Simulation summary

When CsGeI6Sb (P312, no. 149) (under 2 GPa) is calculated with DFT-HSE06, the computed direct band gap is 2.820 eV. We ran DFT (LDA) on NbO (Pm-3m, no. 221) (+3% (110) biaxial strain) (remark: without LO-TO splitting) and found that its highest phonon wavenumber at q = 0 (without LO–TO splitting) is 514 cm-1. We ran rVV10 on BrTeY (Pmmn, no. 59) (-1% (001) biaxial strain) and found that its cell volume per atom is 34.5 Å3/atom. We ran DD-PBE0 on Ag3O4P (P-3m1, no. 164) (+1% strain along [11-20], no Poisson relaxation) and found that its computed Eg is 2.39 eV. When Al2STe2 (Imm2, no. 44) is calculated with DFT-PBEsol, the computed direct band gap is 2.256 eV. We ran DFT-HSE06 on Au5Os (Cmmm, no. 65) and found that its cell volume per atom is 16.9 Å3/atom. When GaO2Rb (I-42d, no. 122) is calculated with DFT-PBEsol, the Debye temperature from elastic constants is 322.6 K. When AgBaScSe3 (Cmcm, no. 63) (using the BaYAgSe3 cell parameters) is calculated with DFT-r2SCAN, the lowest ω_opt(Γ) (< 0 if imaginary) is 24.08 cm-1. When NaBC (P63/mmc) (-1.5% biaxial strain in the (0001) plane) is calculated with DFT-PBEsol, the strain energy per atom is 8.018 meV atom⁻¹ and the mean in-plane stress (negative in compression) is -9.187 GPa. When BaCuScSe3 (Cmcm, no. 63) is calculated with DFT-PBEsol (remark: without LO-TO splitting), the highest phonon wavenumber at q = 0 (without LO–TO splitting) is 249 cm-1. When NbTaW (Imma) is calculated with MACE-MPA-0 (machine-learned potential), the formation energy from the elements is 0.13 eV atom⁻¹. We ran DFT-PBEsol on Mn2CoAl (F-43m) (+1.5% biaxial strain in the (110) plane) (remark: doubtful) and found that its cell volume per atom is 11.5 Å3/atom. When Al3As7GaIn3 (R3m, no. 160) is calculated with PET-MAD-S 1.6 (machine-learned potential), the Hill-averaged shear modulus GH is 32.43 GPa, the Hill Young's modulus EH is 82.83 GPa, the C11 is 110.0 GPa, the C12 is 40.41 GPa, the C13 is 32.99 GPa and the C33 is 124.8 GPa. We ran DFT-PBEsol on C4CrMo2Nb2V3 (I4mm, no. 107) and found that its formation energy from the elements is -0.31 eV atom⁻¹. When Hf2ZrS5Se (Cm) is calculated with optB88-vdW (remark: doubtful), the me* is 0.61 m0. We ran r2SCAN+D3(BJ) on BiSb3SeTe5 (R3m, no. 160) and found that its lowest ω_opt(Γ) (< 0 if imaginary) is 15.81 cm-1. We ran DFT-HSE06 on CuLiSe (F-43m, no. 216) and found that its cell volume per atom is 16.7 Å3/atom. When CaLi2S2 (P-3m1, no. 164) is calculated with HSE06+D3(BJ), the computed Eg is 4.38 eV. We ran DFT-HSE06 on InScSe2 (R3m, no. 160) and found that its computed direct band gap is 1.859 eV. When double perovskite Ba2ErO6Sb is calculated with WC, the electronic density of states near the Fermi level (within about 0.2 eV) is 1.585 states/eV per atom, the spin polarisation in the vicinity of the Fermi level is -100 % and the largest local magnetic moment (spin contribution) is 2.839 μ_B. We ran PET-OMAD-S (machine-learned potential) on Ag3Cs3Sb2 (R-3m, no. 166) and found that its formation energy from the elements is -0.31 eV atom⁻¹. When Zn2Hg2SeTe3 (P3m1) (-0.8% biaxial strain in the (10-10) plane) is calculated with DFT-r2SCAN (remark: without LO-TO splitting), the highest phonon wavenumber at q = 0 (without LO–TO splitting) is 188 cm-1. We ran DFT-HSE06 on NbW4Mo (C2/m) (-3% uniaxial strain along [010]) and found that its electronic density of states near the Fermi level (within about 0.2 eV) is 0.308 states/eV per atom, its strain energy per atom is 16.87 meV atom⁻¹ and its axial stress under uniaxial loading (tensile positive) is -11.24 GPa. When RbNiBiF6 (P3) is calculated with DFT-PBEsol, the incompressibility is 19 GPa. We ran PET-OMAD-S (machine-learned potential) on Nb3Ti4 (R-3m, no. 166) (remark: doubtful: it relaxed to a cell whose proportions differ from the given one's by over 8%) and found that its Hill-averaged shear modulus GH is 8.33 GPa, its Hill Young's modulus EH is 24.41 GPa, its C11 is 128.8 GPa, its C12 is 106.3 GPa, its C13 is 105.7 GPa and its C33 is 148.1 GPa. When ordered Rb0.5Na0.5LiSe (P4mm, no. 99) is calculated with optB88-vdW (remark: doubtful), the hole conductivity effective mass (directional harmonic mean) is 0.939 m0. We ran vdW-DF3-opt2 on wurtzite BP and found that its total energy per atom referenced to the zinc-blende (B3) structure is 12.89 meV atom⁻¹. We ran GW (G0W0 from PBE) on FeH6Mg2 (Fm-3m, no. 225) (under 20 GPa) and found that its computed Eg is 3.18 eV. When GeS3Sb (R-3, no. 148) is calculated with DFT (LDA) (remark: doubtful: the gap is so narrow that the bands may be inverted), the me* is 0.14 m0. We ran DFT (LDA) on Hf3Se5Te (P3m1, no. 156) and found that its electronic density of states near the Fermi level (within about 0.2 eV) is 0.164 states/eV per atom. When Pb4CdSTe4 (R3m) is calculated with DFT-HSE06, the computed direct band gap is 1.009 eV. We ran DFT-PBEsol on HfNb3PtIn (P1) and found that its Debye temperature from elastic constants is 255.5 K.